{"formula": "cubic BN (F-43m) containing 5.3×10²¹ cm⁻³ substitutional Ge on N sites (6.25% site fraction)", "case": "periodically repeated neutral impurity with -43m point symmetry, at the pure host's r2SCAN lattice constants, SOC not included", "xc": "HSE06 on r2SCAN geometries", "remark": "not checked against measurements; another form is close in energy, and other methods may prefer it; its carriers are neither clearly free nor bound; the valence band edge is ill-defined", "theoretical band-centre energy of the second-lowest minority-spin gap-state band, referenced to the VBM [eV]": 2.47, "theoretical E_bottom of the second-lowest minority-spin in-gap impurity band measured from the VBM [eV]": 2.10, "theoretical upper edge of the second-lowest minority-spin in-gap impurity band relative to the VBM [eV]": 2.85, "filling of the second-lowest spin-minority impurity band within the gap [%]": 23, "Ge weight of the second-lowest minority-spin in-gap impurity band [%]": 34, "weight of the second-lowest minority-spin in-gap impurity band on the atoms neighboring Ge [%]": 27}